formula  space group  system  functional  result
GeSi5C2  R3m  +1% biaxial strain in the (0001) plane  PET-OMat-S (machine-learned potential)  volume 15.3 Å³/atom
Sr2Cd4TlIn  R-3m, No. 166  -  PET-OMAD-S (machine-learned potential)  elastic constant C44 7.86 GPa; Poisson's ratio (Hill average) 0.384; longitudinal speed of sound in a polycrystal 2.519 km/s; transverse speed of sound in a polycrystal 1.092 km/s; elastic Debye temperature 124.4 K
La2Ag4ZnGa  R-3m, No. 166  -  PET-MAD-S 1.6 (machine-learned potential)  volume 21.7 Å³/atom
Fe3CoNi  R3m, No. 160  at 1.5 GPa  PBEsol  spin polarisation near the Fermi level 6.17 %; largest spin moment on one atom 2.172 μB